Simulation summary

formula; symmetry; method; result
BiGa2S4; P4/nnc; r²SCAN+SOC; undoped carriers of each sign (900 K) 2.5e+15 per cm³
FeCu2; I4/mmm; r²SCAN+SOC; "magnetic anisotropy constant 1.02 MJ/m³; magnetic anisotropy energy 0.22 meV per magnetic atom; magnetic anisotropy field 2.7 T; magnetic hardness parameter 1.20; bound on the energy product 177 kJ/m³"